Simulation summary

SnGe2Si6C (Cm) by HSE06 hybrid DFT -> E_f 0.20 eV per atom
NiCu3 (Pmmm) by DFT (PBEsol) -> E_f 0.01 eV per atom